Calculated properties

DFT-PBEsol gives P replacing S in tetragonal ZrS (P4/nmm) (1-in-16 replacement) a density of states within about 0.4 eV of the Fermi level of 0.587 states/eV per atom. MACE-MPA-0 (machine-learned potential) predicts that a neutral C-on-Si antisite defect (4-fold site) in cubic Si8C7Ge (F-43m) (64-atom supercell, elemental reference states) has a formation energy of 4.2 eV. HISS predicts that cubic NaO3Cl has a computed widest gap near the Fermi level of 8.452 eV and a computed gap between filled and empty levels of 8.452 eV. DFT-r2SCAN gives the tetragonal SrMnSi(100) surface (P4/nmm) (slab thickness = 7.9 Å) (remark: doubtful) a work function of 2.9 eV. r2SCAN+D3(BJ)+SOC predicts that the orthorhombic NaSr3Sb2H(100) surface (Immm) (slab thickness = 11.8 Å) (remark: doubtful: it includes the strain energy of another functional's geometry) has a surface energy of 1.0 J/m2. DFT-PBEsol predicts that tetragonal MgZr3N4 (I4/mmm) has a density of states within about 0.4 eV of the Fermi level of 0.216 states/eV per atom. DFT-HSE06 predicts that the tetragonal TiPd3(100) surface (I4/mmm) (slab thickness = 3.9 Å) has a computed band gap of 0.0 eV. DFT-PBEsol predicts that Cu replacing Al in γ-TiAl (1-in-16 replacement) has a substitution energy of 0.7 eV. optPBE-vdW predicts that the tetragonal SnGeSi4(100) surface (I-4m2) (slab thickness 6.0 Å, H-passivated) has an ionization energy of 4.8 eV. DFT-r2SCAN predicts that a neutral vacancy on the O sublattice (site 4 of 9) in monoclinic BaPb2Ti3O9 (Pm) (supercell of 30 atoms) (remark: doubtful: the moment doesn't fit the electron count, so bands are partly filled on this k-mesh) has a net spin moment of the cell of 0.663 μB and a largest spin moment on one atom of 0.113 μB. HSE03+SOC gives the tetragonal WMoAl2(110) surface (P4mm) (slab thickness = 9.1 Å) a density of states within about 0.2 eV of the Fermi level of 0.388 states/eV per atom. DFT-r2SCAN gives Sn replacing Ge in trigonal Ti5Ge3 (P-31m) (1-in-18 replacement) a density of states within about 0.4 eV of the Fermi level of 0.684 states/eV per atom. HSE03 predicts that a neutral vacancy on the Mo sublattice in rhombohedral Ta3Mo2 (R-3m) (supercell of 35 atoms) has a density of states within about 0.4 eV of the Fermi level of 0.662 states/eV per atom. PET-MAD-S 1.6 (machine-learned potential) predicts that As replacing Sb in tetragonal RaCdSbF (P4/nmm) (1-in-8 replacement) has a substitution energy of -0.2 eV. DFT-HSE06 gives Hf replacing Ti in tetragonal TiIr2Ga (P4/mmm) (1-in-8 replacement) a substitution energy of 0.0 eV. DFT-r2SCAN predicts that the tetragonal TaMnPt2(100) surface (I4/mmm) (slab thickness = 7.7 Å) has a work function of 4.7 eV.